Formula  System  Functional  Remark  Result
amorphous InGaZnO4  O atom (bonded to 2 Ga and 1 Zn; to 2 Ga and 2 Zn without the defect; 2.70 Å from the defect) at an O vacancy holding one H (charge +1; as H on metal; the missing O was bonded to 1 In and 2 Ga; nearest metals Ga at 1.9 Å, Ga at 2.1 Å, In at 2.3 Å, Zn at 2.8 Å and Zn at 3.1 Å)  HSE06 on r²SCAN geometries  such values missed their lab check; a learned potential made the glass; includes a lasting rearrangement of the glass  quadrupole coupling C_Q of ¹⁷O 4.50 MHz
amorphous indium gallium oxide with an atomic In:Ga ratio of 3:1  O atom (bonded to 4 In; 3.20 Å from the defect) at interstitial H (charge -1; as H on metal; nearest metals In at 1.8 Å, In at 1.9 Å, Ga at 2.8 Å, Ga at 3.2 Å and In at 3.5 Å)  r²SCAN  such values missed their lab check; a learned potential made the glass; usually not the lowest form at this charge  quadrupole coupling C_Q of ¹⁷O 3.30 MHz; field-gradient asymmetry η 0.24
amorphous In-Ga-Zn-O (In:Ga:Zn = 5:1:3)  O atom (bonded to 1 In, 1 Ga and 2 Zn; 3.17 Å from the defect) at interstitial H (charge +1; as a hydroxyl; nearest metals Zn at 2.2 Å, Ga at 2.5 Å, In at 2.7 Å, In at 2.7 Å and In at 2.7 Å)  HSE06 on r²SCAN geometries  such values missed their lab check; a learned potential made the glass; the structure isn't a minimum in HSE06  quadrupole coupling C_Q of ¹⁷O 3.15 MHz
amorphous In-Ga-Zn-O (In:Ga:Zn = 2:1:1)  O atom (bonded to 3 In and 1 Ga; 3.54 Å from the defect) at interstitial H (charge -1; as a hydroxyl; nearest metals In at 2.5 Å, In at 2.7 Å, Zn at 2.8 Å, Zn at 2.8 Å and In at 2.9 Å)  r²SCAN  such values missed their lab check; a learned potential made the glass; the structure isn't a minimum in HSE06; metals trap two of the electrons, and in HSE06 such forms are almost never as stable as charge +1; includes a lasting rearrangement of the glass  quadrupole coupling C_Q of ¹⁷O 2.92 MHz; field-gradient asymmetry η 0.85
amorphous In-Ga-Zn-O (In:Ga:Zn = 4:2:3)  O atom (bonded to 2 In, 1 Ga and 1 Zn; 3.41 Å from the defect) at interstitial H (charge -1; as a hydroxyl; nearest metals Zn at 2.5 Å, In at 2.7 Å, In at 2.7 Å, In at 2.9 Å and Ga at 3.1 Å)  LAK on r²SCAN geometries  such values missed their lab check; a learned potential made the glass; it may ionize in a larger cell; metals trap two of the electrons, and in HSE06 such forms are almost never as stable as charge +1  quadrupole coupling C_Q of ¹⁷O -2.70 MHz
amorphous In-Ga oxide (In:Ga = 1:1)  O atom (bonded to 1 In and 2 Ga; 3.73 Å from the defect) at interstitial H (charge -1; as a hydroxyl; nearest metals Ga at 2.3 Å, In at 2.5 Å, In at 2.8 Å, In at 3.1 Å and In at 3.4 Å)  HSE06 on r²SCAN geometries  such values missed their lab check; a learned potential made the glass; metals trap two of the electrons, and in HSE06 such forms are almost never as stable as charge +1; includes a lasting rearrangement of the glass  quadrupole coupling C_Q of ¹⁷O 6.48 MHz
amorphous In-Ga-Zn-O (In:Ga:Zn = 1:3:2)  O atom (bonded to 2 In, 1 Ga and 1 Zn at 2.00 to 2.24 Å), defect-free, quenched sample 2  r²SCAN with semicore states  such values missed their lab check; a learned potential made the glass  quadrupole coupling C_Q of ¹⁷O -3.15 MHz
amorphous In-Ga-Zn oxide (In:Ga:Zn = 3:1:2)  O atom (bonded to 2 In and 1 Ga; 3.78 Å from the defect) at an O vacancy holding one H (charge +1; as H on metal; the missing O was bonded to 2 In and 2 Zn; nearest metals Zn at 1.9 Å, In at 2.1 Å, In at 2.9 Å, Zn at 3.1 Å and Ga at 3.1 Å)  r²SCAN  such values missed their lab check; a learned potential made the glass  quadrupole coupling C_Q of ¹⁷O 5.44 MHz; field-gradient asymmetry η 0.17
amorphous In-Ga-Zn-O (In:Ga:Zn = 10:1:1)  O atom (bonded to 2 In, 1 Ga and 1 Zn; 3.90 Å from the defect) at interstitial H (charge +1; as a hydroxyl; nearest metals In at 2.5 Å, In at 2.6 Å, In at 2.7 Å, In at 2.9 Å and In at 3.1 Å)  HSE06 on r²SCAN geometries  such values missed their lab check; a learned potential made the glass; includes a lasting rearrangement of the glass  quadrupole coupling C_Q of ¹⁷O 2.76 MHz
amorphous In-Ga-Zn oxide (In:Ga:Zn = 2:2:1)  O atom (bonded to 1 In, 2 Ga and 1 Zn; to 1 In and 2 Ga without the defect; 3.22 Å from the defect) at interstitial H (charge +1; as a hydroxyl; nearest metals Ga at 2.2 Å, Ga at 2.5 Å, Ga at 2.7 Å, In at 2.8 Å and Ga at 3.3 Å)  r²SCAN  such values missed their lab check; a learned potential made the glass  quadrupole coupling C_Q of ¹⁷O 3.49 MHz; field-gradient asymmetry η 0.86
amorphous In-Ga-Zn-O (In:Ga:Zn = 1:1:4)  O atom (bonded to 1 Ga and 3 Zn; 2.83 Å from the defect) at an O vacancy (charge +2; the missing O was bonded to 1 In and 3 Zn; nearest metals Zn at 1.9 Å, Zn at 2.1 Å, In at 2.2 Å, Zn at 2.5 Å and Zn at 3.6 Å)  LAK on r²SCAN geometries  such values missed their lab check; a learned potential made the glass  quadrupole coupling C_Q of ¹⁷O -3.82 MHz
amorphous indium zinc oxide with an atomic In:Zn ratio of 5:1  O atom (bonded to 3 In and 1 Zn; 2.90 Å from the defect) at an O vacancy (charge 0; the missing O was bonded to 1 In and 2 Zn; nearest metals In at 1.7 Å, Zn at 1.7 Å, Zn at 2.6 Å, In at 3.5 Å and In at 3.6 Å)  LAK on r²SCAN geometries  such values missed their lab check; a learned potential made the glass  quadrupole coupling C_Q of ¹⁷O -2.20 MHz